Computed values

| Compound | Symmetry | Theory | Polycrystalline shear wave velocity [km/s] | Debye temperature derived from elastic moduli [K] |
|---|---|---|---|---|
| TaW3Ni2 | Fmm2, orthorhombic | EAM (force field) | 2.792 | 380.4 |
| Ba2AgAuO4 | C2/m, monoclinic | PBEsol | 1.703 | 220.8 |
| LaCuPt2Zn2 | Cccm, orthorhombic | PBEsol | 2.309 | 298.6 |
| CaSn2Se3 | Immm, orthorhombic | LDA | 2.440 | 273.9 |
| Pt10GaSn | P-1, triclinic | PET-OMat-S (machine-learned potential) | 1.203 | 162.1 |
| Zn2SnGeN4 | Pc, monoclinic | PET-MAD-S 1.6 (machine-learned potential) | 3.636 | 521.3 |
| lithium tetraselenophosphate | Pmn2_1, orthorhombic | PBEsol | 1.639 | 194.0 |
| Hf2PdPt3Au2 | C222, orthorhombic | PET-OMAD-S (machine-learned potential) | 2.144 | 281.9 |
| SnZrSiGeO7 | P1, triclinic | PBEsol | 3.318 | 465.2 |
| NaLi2Ta3O6 | Cm, monoclinic | PBEsol | 3.132 | 480.5 |
| PbZn3TeSSe2 | Cm, monoclinic | PBEsol | 1.727 | 197.0 |
| TiHfTaGe6 | P2, monoclinic | SevenNet-0 (machine-learned potential) | 2.233 | 291.5 |
| In2BiP | P-4m2 | r2SCAN | 1.893 | 199.0 |
| Cs2ZrBrCl5 | Cm, monoclinic | PET-OMAD-S (machine-learned potential) | 1.310 | 138.5 |
| La2AlInO6 | P2_1/c, monoclinic | PBEsol | 3.319 | 477.2 |
| MgCdZn2Se4 | Amm2, orthorhombic | PBEsol | 2.035 | 233.7 |